DFT results

At the HISS level, Al on Si's site next to interstitial F in 4H-SiC [P63mc] (on the hexagonal site of Si, net spin 0 μB at charge 0 and 1 μB at charge -1, in a metastable form at charge 0) (remark: one charge is never the lowest (negative U)) shows a generalised configuration coordinate offset ΔQ between the 0 and -1 charge states of 7.61 amu^½ Å and a peak atomic displacement for the 0/-1 charge-state pair of 1.61 angstrom.